First-principles data

## SnSi15 (P3m1), neutral Si vacancy (site 2 of 15), 64-atom cell
GFN1-xTB (tight binding) results
DOS within ~0.4 eV of EF: 0.148 states/eV per atom